Simulation summary

La2SeS in Pmmn
functional: HSE06
calculated bandgap energy: 0.0 eV

α-molybdenum(II) chloride
functional: r2SCAN+U+rVV10
calculated bandgap energy: 3.0 eV

CaMg3Ag in Cmmm
functional: r2SCAN
calculated bandgap energy: 0.0 eV

RbCuZnSe2 in Cmme
functional: HSE06
calculated bandgap energy: 3.0 eV

CoMn2O6 in C2/m
functional: HSE06
calculated bandgap energy: 2.5 eV

Ra3AlO5 in I4/mcm
functional: r2SCAN
calculated bandgap energy: 0.0 eV

GaAlGe in Pnma
functional: HSE06
calculated bandgap energy: 0.0 eV

Li4GdSbO6 in C2
functional: HSE06
calculated bandgap energy: 4.9 eV

Cs3CdMn2Cl9 in P-3m1
functional: HSE06
calculated bandgap energy: 4.1 eV

CsKNaBi in P-3m1
functional: HSE06
calculated bandgap energy: 0.5 eV

Cs3Pr2HoSe6 in C2/m
functional: HSE06
remark: 4f levels left out
calculated bandgap energy: 2.6 eV

Na2PaHfTe4 in P2/m
functional: HSE06
calculated bandgap energy: 0.0 eV

Li3PdF6 in R-3
functional: HSE06
calculated bandgap energy: 2.1 eV

Cr2Te4O11 in P21/c
functional: HSE06
calculated bandgap energy: 3.7 eV

Ba2SrAs2 in P21/c
functional: r2SCAN+rVV10
calculated bandgap energy: 1.6 eV

C8H10BaN2O7 in C2/c
functional: r2SCAN+rVV10
calculated bandgap energy: 4.2 eV